Within PET-OMat-S (machine-learned potential), monoclinic Pt7NiSi8 in Pm, #6 is found to have a volume of 14.9 Å³/atom. TiNiCu2Al8 in P422 was studied in GGA-PBE, where its density of states within about 0.4 eV of the Fermi level equals 0.441 states/eV per atom. trigonal Be3CS in P3m1, #156 (biaxially strained by -2.4% in the (0001) plane) was studied in HSE06@PBE, where its theoretical smallest direct gap equals 3.081 eV. Within DFT-LDA, cubic GaCe3 in Pm-3m, #221 (at 2 GPa) is found to have a lattice constant a of 4.434 Å, a density of 9.335 g/cm³, a mean distance to the nearest neighbour of 3.135 Å, a shortest distance from Ga to its first shell of neighbours of 3.135 Å, a longest distance from Ga to its first shell of neighbours of 3.135 Å and a change in volume of -2.632 %. Within WC, trigonal Mo3WN4 in P-3m1, #164 (remark: doubtful: it includes the strain energy of another functional's geometry) is found to have a formation energy of -0.53 eV/atom. Within r²SCAN, a two-dimensional (2D) nanosheet of HfSTe (under an in-plane biaxial strain of +1%) is found to have an energy relative to the unstrained cell of 2.119 meV/atom and a mean in-plane stress, positive in tension of 0.846 N/m. orthorhombic Ni3CoHf2Si4 in C222, #21 (biaxially strained by -0.75% in the (100) plane) was studied in GGA-PBE, where its density of states within about 0.2 eV of the Fermi level equals 0.521 states/eV per atom, its spin polarisation near the Fermi level equals -0.07 %, its largest spin moment on one atom equals 0.574 μB, its energy relative to the unstrained cell equals 1.659 meV/atom and its mean in-plane stress, positive in tension equals -2.506 GPa. Within GGA-PBE, Mg2ZnO3 in P3m1 (P3m1 order with 17% unlike pairs) (remark: doubtful: it includes the strain energy of another functional's geometry) is found to have an energy relative to the P3m1 order with 33% unlike pairs of 3.354 meV/atom.